crystal & symmetry & system & method & result \\
\hline
ZnCd3Ge2Pb2As8 & C2, no. 5 & - & AM05 & average DOS within approximately ±0.4 eV of the Fermi level 0.222 states/eV per atom \\
Zr5TaAsN5 & Cm, no. 8 & close dopant pair & PBEsol & average DOS within approximately ±0.4 eV of the Fermi level 0.343 states/eV per atom; E_int of the pair (< 0 for attraction) -1.277 eV \\